Simulation summary

Crystal; Functional; Adatom–Ir bond length (shortest) at the most stable site [Å]; Δz from the clean surface's topmost atom, at the most stable binding site [Å]; Bader charge at the lowest-energy site [e]; Unsigned Hirshfeld spin moment of the adatom in its ground-state adsorption site [Bohr magnetons]
cobalt adatom on iridium (100); r2SCAN+rVV10; 2.48; 1.58; 0.51; 2.39